Computed values

Compound	System	Method	Remark	Core-level Cu 2p3/2 binding energy (from the Fermi level, calibrated to one measured line) [eV]	Core-level Cu 2p3/2 binding-energy shift (relative to the substrate's own line) [eV]
bare Cu(111)	surface Cu atom (bonded to H and 9 Cu, and to Si of the adsorbate; 0.1 Å above the adsorbate-free surface's top heavy atom; one of 2 alike) beside intact adsorbed SiH4, coverage 1.14 per nm²	RPBE ΔSCF on r2SCAN+rVV10 geometries	its lab check passed, but had no case like this	933.33	0.52